First-principles data

reaction Ru(cyclo[C(C(CH3)2)CHCHC(CH3)CHCH])(chd)* → Ru(chd)* + cyclo[C(C(CH3)2)CHCHC(CH3)CHCH]* on Ru(10-11), chd: 1,3-cyclohexadiene; rev-vdW-DF2 (remark: this method puts whole depositions too far uphill); Δ_rE for separately adsorbed species -0.91 eV
the reaction CO* → C* + O* on Mo(110) precovered with 7.1 CO per nm², 1.12 nm² cell; RPBE//rev-vdW-DF2 (remark: not checked against measurements; the layer rearranges into a higher form than its reference, and a lower one may exist); Δ_rE for separately adsorbed species -1.07 eV